DFT results

1. (100)-oriented YSc2InN4 surface in I-4m2, no. 119, 6.9 Å slab: GGA-PBEsol electron affinity 2.88 eV
2. InGaAl2O6 in R3, no. 146, neutral indium vacancy defect (VIn), 40-atom supercell: GGA-PBEsol net spin moment of the cell 2.999 μB, largest spin moment on one atom 0.397 μB
3. CuPt-ordered In0.5Ga0.5Sb: GGA-PBE lattice constant a 4.546 Å, lattice constant c 22.31 Å
4. Ni in Fm-3m, (001) surface, 6.9 Å film: GGA-PBEsol density of states within about 0.2 eV of the Fermi level 1.807 states/eV per atom, spin polarisation near the Fermi level -81.72 %, largest spin moment on one atom 0.708 μB
5. SnGeSb2Te5 in Cm: SevenNet-l3i5 (machine-learned potential) (remark: without LO-TO splitting) top optical phonon 146 cm-1
6. (11-20)-oriented LiCAF surface in P312, no. 149, 10.0 Å slab: PBE0@PBE ionization energy 10.71 eV
7. Mg5In in P-62m, neutral In interstitial, 36-atom cell, Mg-rich: GGA-PBE (remark: doubtful: it includes the strain energy of another functional's geometry) defect formation energy 2.78 eV
8. TiNiSi2 in Pmmn, no. 59: LDA density of states within about 0.2 eV of the Fermi level 0.343 states/eV per atom
9. (11-20)-oriented ordered InP0.5Sb0.5 surface in R-3m, no. 166, 5.9 Å slab: GGA-PBEsol surface energy 0.66 J/m2
10. InAlO3 in R32, no. 155, neutral indium vacancy defect (VIn), 40-atom supercell: RPBE net spin moment of the cell 3 μB, largest spin moment on one atom 0.491 μB
11. MoSi2-type FeAl2 in I4/mmm, (110) surface, 4.2 Å film: GGA-PBEsol (remark: doubtful) work function 4.60 eV
12. K2Pb2PSb in P3m1, no. 156: GGA-PBE lattice constant a 4.436 Å, lattice constant c 12.72 Å, density 4.944 g/cm³, mean distance to the nearest neighbour 3.063 Å, shortest distance between two atoms 2.839 Å
13. ordered In0.5Ga0.5N in P-4m2, no. 115: PBEsol+D3(BJ) volume 13.3 Å³/atom
14. GeSiCSn in P3m1, no. 156, neutral silicon-on-germanium antisite defect (SiGe), 36-atom supercell: GGA-PBE density of states within about 0.4 eV of the Fermi level 0.086 states/eV per atom
15. (11-20)-oriented FeCo2 surface in P-3m1, no. 164, 6.2 Å slab: GGA-PBEsol work function 4.42 eV
16. ordered Mg0.2Zn0.8O in Cm, no. 8, nitrogen atom occupying an oxygen lattice site (NO) (site 5 of 5), 6.67% N-doped: WC net spin moment of the cell 1 μB, largest spin moment on one atom 0.423 μB